Calculated properties

lead(II) selenide (space group Cmcm); HSE06 with spin-orbit coupling; inversion energy by HSE06 (negative if inverted): 1.84 eV; band gap by HSE06 with spin-orbit coupling: 0.77 eV
AgAuO$_{2}$ (space group P2$_{1}$/c); HSE06 with spin-orbit coupling; inversion energy by HSE06 (negative if inverted): 2.91 eV; band gap by HSE06 with spin-orbit coupling: 1.84 eV; topological band gap by HSE06: 0.00 eV
GeS2 (space group I-42d); HSE06 with spin-orbit coupling; inversion energy by HSE06 (negative if inverted): 3.60 eV; band gap by HSE06 with spin-orbit coupling: 3.38 eV; topological band gap by HSE06: 0.00 eV
Pt$_{2}$InSe$_{3}$ (space group P$\bar{3}$m1); HSE06 with spin-orbit coupling, spins along c; inversion energy by HSE06 (negative if inverted): 0.17 eV; band gap by HSE06 with spin-orbit coupling: 0.00 eV
Mg$_{2}$TeI$_{2}$ (space group R$\bar{3}$m); HSE06 with spin-orbit coupling; inversion energy by HSE06 (negative if inverted): 3.11 eV; band gap by HSE06 with spin-orbit coupling: 2.04 eV; topological band gap by HSE06: 0.00 eV
In$_{2}$SnSe$_{4}$ (space group C2/m); HSE06 with spin-orbit coupling; inversion energy by HSE06 (negative if inverted): 0.77 eV; band gap by HSE06 with spin-orbit coupling: 0.14 eV; topological band gap by HSE06: 0.00 eV
bismuth disulfide (space group C2/m); HSE06 with spin-orbit coupling; inversion energy by HSE06 (negative if inverted): 1.23 eV; band gap by HSE06 with spin-orbit coupling: 1.19 eV; topological band gap by HSE06: 0.00 eV
Sn$_{3}$Se$_{2}$S$_{2}$ (space group C2/m); HSE06 with spin-orbit coupling; inversion energy by HSE06 (negative if inverted): 1.04 eV; band gap by HSE06 with spin-orbit coupling: 0.53 eV; topological band gap by HSE06: 0.00 eV
CuHg$_{2}$AlSe$_{4}$ (space group I$\bar{4}$); HSE06 with spin-orbit coupling; inversion energy by HSE06 (negative if inverted): 0.81 eV; band gap by HSE06 with spin-orbit coupling: 0.79 eV; topological band gap by HSE06: 0.00 eV
GeAsSe (space group C2/m); HSE06 with spin-orbit coupling; inversion energy by HSE06 (negative if inverted): 1.20 eV; band gap by HSE06 with spin-orbit coupling: 0.96 eV; topological band gap by HSE06: 0.00 eV
InGeS (space group R$\bar{3}$m); HSE06 with spin-orbit coupling; inversion energy by HSE06 (negative if inverted): 0.87 eV; band gap by HSE06 with spin-orbit coupling: 0.87 eV; topological band gap by HSE06: 0.00 eV
GeSb4Se7 (space group P-3m1); HSE06 with spin-orbit coupling; inversion energy by HSE06 (negative if inverted): 0.01 eV; band gap by HSE06 with spin-orbit coupling: 0.00 eV; topological band gap by HSE06: 0.00 eV
Ag2InAlTe4 (space group I-4); HSE06 with spin-orbit coupling; inversion energy by HSE06 (negative if inverted): 1.18 eV; band gap by HSE06 with spin-orbit coupling: 1.18 eV; topological band gap by HSE06: 0.00 eV
bismuth diselenide (space group C2/m); HSE06 with spin-orbit coupling; inversion energy by HSE06 (negative if inverted): 0.87 eV; band gap by HSE06 with spin-orbit coupling: 0.65 eV; topological band gap by HSE06: 0.00 eV
Tl$_{2}$HgSe$_{2}$ (space group Pbam); HSE06 with spin-orbit coupling; inversion energy by HSE06 (negative if inverted): 1.40 eV; band gap by HSE06 with spin-orbit coupling: 0.82 eV; topological band gap by HSE06: 0.00 eV